Task: estimate the r2SCAN+rVV10 result for triclinic C12H10Br4Hg2N4 in P-1.
Answer: formation energy -0.05 eV per atom

Task: estimate the DFT (r2SCAN) result for orthorhombic Sn4PtIrSr2 in Amm2.
Answer: plasma energy ħω_p 4.17 eV, RMS Fermi velocity 6.76 ×10⁵ m/s, λ × ρ0 19.9 ×10⁻¹⁶ Ω m², lowest plasma frequency ωp 3.67 eV, largest principal plasma frequency 4.46 eV and resistivity–mean free path product along the best axis 17.7 ×10⁻¹⁶ Ω m²